First-principles data

1. Ag₄Pd₃ (space group Immm): HSEsol density of states within about 0.2 eV of the Fermi level 0.230 states/eV per atom
2. Nb2MoZn (space group P4/mmm), (110) surface, 6.9 Å film: TASK density of states within about 0.2 eV of the Fermi level 0.783 states/eV per atom
3. HfCoSi (space group P4/nmm), (100) surface, 5.5 Å film: DFT-PBEsol density of states within about 0.2 eV of the Fermi level 0.991 states/eV per atom
4. Ag₃Pt₂Sc₃ (space group P-62m), (10-10) facet, 18.8 Å slab: SG4 density of states within about 0.2 eV of the Fermi level 0.687 states/eV per atom
5. CaGa₂LaPd₄ (space group P-6m2): DFT-r2SCAN density of states within about 0.2 eV of the Fermi level 0.481 states/eV per atom
6. BC₂LaY (space group I4mm), (1 0 0) facet, 11.2 Å slab: HSE12 density of states within about 0.2 eV of the Fermi level 0.283 states/eV per atom
7. Co₂Sc₂Zn, (100)-oriented film, slab thickness of about 10 Å, indexed in the ordered cell, Co atoms nearest the surface replaced with Fe: DFT-HSE06 density of states within about 0.2 eV of the Fermi level 0.397 states/eV per atom, spin polarisation near the Fermi level 0.71 %, largest spin moment on one atom 2.691 μB
8. Ag₂Ba₂Ca₃ (space group C2/m), (1 1 0) facet, 8.4 Å slab: rev-vdW-DF2 density of states within about 0.2 eV of the Fermi level 0.905 states/eV per atom